Simulation summary

compound & case & theory & remark & result \\
\hline
interstitial O near the amorphous Al2O3/β-Ga2O3(-201) interface & charge-dependent bonding (+2: 2 Al + 1 O, -2: 3 Al), 3.1 Å within a-Al2O3 from interface 1 & HSE06 & one site in one model; a metastable level; its depth differs with its charge; this method missed its lab check & -1/-2 CTL referenced to the VBM of amorphous Al2O3 1.88 eV; E_c − E(-1/-2), amorphous Al2O3 3.56 eV \\
interstitial H near the interface of Al2O3 on Ge(001) & 6.8 Å into the Ge from interface 2, the lower (001) face of Ge against Al2O3, bonded to 2 Ge at charge +1, bonded to 1 Ge at charge -1 & HSE06 & one site in one model; a metastable level; not converged with the cell's size; this method missed its lab check & 0/-1 CTL referenced to the VBM of amorphous Al2O3 2.53 eV; E_c − E(0/-1), amorphous Al2O3 2.91 eV \\